We ran AM05 on Zr₆AlGaP [P6̄] (remark: doubtful: it includes the strain energy of another functional's geometry) and found that its energy of mixing from Zr6Al2P and Zr6Ga2P in the P-62m structure is 0.012 meV/atom.